DFT results

- rhombohedral CuSiPS [No. 160]: HSE06+D3 calculated band gap 0.9 eV
- CoSeO4·H2O [C2/c]: HSE06 hybrid DFT calculated band gap 4.3 eV
- hexagonal ordered Ta1.5Nb0.5S3 [No. 182]: HSE06 hybrid DFT calculated band gap 0.4 eV
- cubic K3AlF6 [No. 225]: HSE06 hybrid DFT calculated band gap 8.8 eV
- orthorhombic CsPrCdTe3 [No. 63]: HSE06 hybrid DFT (remark: 4f levels left out) calculated band gap 2.2 eV
- tetragonal CuHg2AlS4 [No. 121]: DD-r²SCANH with spin-orbit coupling calculated band gap 1.4 eV
- Ag3Te2 [C2/m]: HSE06 hybrid DFT calculated band gap 0.2 eV
- orthorhombic Ba3WN4 [No. 61]: HSE06 hybrid DFT calculated band gap 2.9 eV